First-principles data

When 6H-cadmium iodide [P3̄m1] (ε_biax = +1.5% in the (0001) plane) is calculated with PET-OMAD-S+D3(BJ) (machine-learned potential), the energy relative to the unstrained structure is 2.149 meV/atom and the mean biaxial stress (tension positive) is 0.696 GPa.
When CaF2-type nickel disilicide (ε_biax = +1% in the (111) plane) is calculated with SevenNet-l3i5 (machine-learned potential), the energy relative to the unstrained structure is 1.005 meV/atom and the mean biaxial stress (tension positive) is 1.231 GPa.
We ran DFT-PBE on SnSi₃Ge₄ [P4̄m2] (+1.6% [001] uniaxial strain, lateral dimensions fixed) and found that its energy relative to the unstrained structure is 2.122 meV/atom and its uniaxial normal stress (compression negative) is 1.782 GPa.
When InScAl2O6 [P21/c] (+0.5% biaxial strain in the (001) plane) is calculated with PET-MAD-S 1.6 (machine-learned potential), the energy relative to the unstrained structure is 0.508 meV/atom and the mean biaxial stress (tension positive) is 1.452 GPa.
We ran DFT (LDA) on Sn₄S₃Se [Imm2] (uniaxially strained by -2% along [100]) and found that its energy relative to the unstrained structure is 2.233 meV/atom and its uniaxial normal stress (compression negative) is -1.519 GPa.
We ran WC on BeO (beryllium oxide) [F4̄3m] (ε_biax = -1.6% in the (111) plane) and found that its energy relative to the unstrained structure is 6.423 meV/atom and its mean biaxial stress (tension positive) is -9.441 GPa.
We ran PET-MAD-S 1.6 (machine-learned potential) on Pb₄SSeTe₂ [Pmm2] (ε_biax = +0.8% in the (001) plane) and found that its energy relative to the unstrained structure is 0.935 meV/atom and its mean biaxial stress (tension positive) is 0.590 GPa.
When GeSi₃ [Cmcm] (uniaxially strained by +4.5% along [001]) is calculated with DFT-r2SCAN, the energy relative to the unstrained structure is 20.12 meV/atom and the uniaxial normal stress (compression negative) is 6.814 GPa.
When Cu₄SnSiO₈ [P2/m] (ε_biax = +3% in the (001) plane) is calculated with PET-OMat-S (machine-learned potential), the energy relative to the unstrained structure is 13.61 meV/atom and the mean biaxial stress (tension positive) is 6.604 GPa.
When HfTiO4 [I-4m2] (+2% biaxial strain in the (001) plane) is calculated with PET-OMat-S (machine-learned potential), the energy relative to the unstrained structure is 9.075 meV/atom and the mean biaxial stress (tension positive) is 5.640 GPa.
We ran MEAM (force field) on B1 niobium carbide (ε_biax = -3% in the (111) plane) and found that its energy relative to the unstrained structure is 42.93 meV/atom and its mean biaxial stress (tension positive) is -19.76 GPa.
When Ni₃Cu₄ [C2/m] (uniaxially strained by +0.5% along [010]) is calculated with MEAM (force field), the energy relative to the unstrained structure is 0.163 meV/atom and the uniaxial normal stress (compression negative) is 0.903 GPa.
We ran rigid-ion Morse (force field) on GeSiO4 [P21/c] (+0.75% uniaxial strain along [001]) and found that its energy relative to the unstrained structure is 0.528 meV/atom and its uniaxial normal stress (compression negative) is 2.646 GPa.
When InGaP₂ [P3m1] (ε_biax = +2.4% in the (0001) plane) is calculated with DFT-r2SCAN, the energy relative to the unstrained structure is 12.96 meV/atom and the mean biaxial stress (tension positive) is 3.687 GPa.
We ran DFT-PBE on W₃Mo₂ [Fmmm] (ε_biax = -3% in the (001) plane) (remark: doubtful) and found that its energy relative to the unstrained structure is 50.05 meV/atom.
When Fe2CoNi [P4/mmm] (+2% biaxial strain in the (001) plane) is calculated with PET-OMat-S (machine-learned potential), the energy relative to the unstrained structure is 6.516 meV/atom and the mean biaxial stress (tension positive) is 4.747 GPa.